According to DFT-r2SCAN, Ba3Sc2PuO9 (P-3m1) has a hole effective mass in the ab plane of 2.2 m₀ and a hole effective mass along [001] of 21 m₀.

According to r2SCAN+U, MgNiO₂ (R3̄m, No. 166) has a hole effective mass in the ab plane of 1.9 m₀.